At the DFT (r2SCAN) level, Al₃GaO₆ in Cm (-4.5% (010) biaxial strain) shows a volume of 9.1 Å³/atom.
At the DFT-LDA level, SnGeTi₂O₈ in P3 (remark: doubtful) shows an electron band mass of 3.23 m0.
According to DFT (PBEsol), ScInAlN3 in I4mm (+2% uniaxial strain along [110], other dimensions held) has a mean NN distance of 2.076 Å, a shortest N–neighbor distance in the first coordination shell of 2.032 Å and a largest N–ligand distance in the first coordination shell of 2.432 Å.
At the DFT-LDA level, MgBi₂TiO₆ in R3 (+1.6% (0001) biaxial strain) (remark: doubtful) shows a hole effective mass (harmonic mean over directions) of 1.316 m0.
At the PBE+rVV10L level, a 2D form of GeScSbTe₄ (remark: doubtful) shows a CBM depth below vacuum of 5.01 eV.
At the rev-vdW-DF2 level, MnI₂ in C2/m shows a unit cell dimension a of 7.114 Å, a cell parameter along the b axis of 4.083 Å, a c of 6.745 Å, a crystallographic density D_x of 5.233 g/cm^3, a mean NN distance of 2.876 Å and a β angle of the conventional unit cell of 90.19 deg. In the lab, MnI2 (P-3m1) shows a density of 5.01 g/cm³.
According to DFT (PBEsol), YLuO₃ in R-3c (remark: without LO-TO splitting) has an ω_max(Γ) of 652 cm⁻¹.
At the PET-OMat-S (machine-learned potential) level, Mn₆AlBSb in P-6 shows a volume of 12.7 Å³/atom.